Simulation summary

am-InGaZnO4, O atom (neighbours Ga at 1.97 Å (which has 5 O), In at 2.06 Å (5 O), Ga at 2.17 Å (5 O), In at 2.22 Å (6 O)), defect-free, quenched sample 8, 1 eV broadening, energy scale calibrated to ZnO's measured peak / LAK with a full core hole on r2SCAN geometries (remark: not checked against measurements; a learned potential made the glass) / O K-edge XANES peak height (absolute cross section, peak 1 of 3): 1.38 Mb / O K-edge XAS peak cross-section (peak 2 of 3): 0.49 Mb / O K-edge XANES intensity at the top of peak 3 of 3 (as a cross section): 0.69 Mb